DFT results

| Formula | Symmetry | System | Functional | Volume per atom [Å3/atom] |
|---|---|---|---|---|
| hexagonal Co$_{3}$Ni | P6$_{3}$/mmc | under 8 GPa pressure | DFT-PBEsol | 10.0 |